First-principles data

1. (2×1)-reconstructed Si(100) with each dimer atom capped by a single H compared with amorphous SiO2 bearing 4.1 OH/nm², initial uptake of B2H6 with no inhibitor, under 10 Pa of precursor: transition-state theory on rev-vdW-DF2//r2SCAN+rVV10 (no better than guessing on published processes) (remark: this method missed its lab check on sticking probabilities; first steps on ideal surfaces, not a film's selectivity; one patch of a glass that a learned potential made; the slab has a lower form; this approach missed its lab check on selectivity; uptake on H-terminated Si may be too low) log10 of the ratio of the uptake rate on H-terminated Si to that on SiO2 at 400 °C -2.9, log10 of the ratio of the uptake rate on H-terminated Si to that on SiO2 at 500 °C -2.3, log10 of the ratio of the uptake rate on H-terminated Si to that on SiO2 at 600 °C -1.8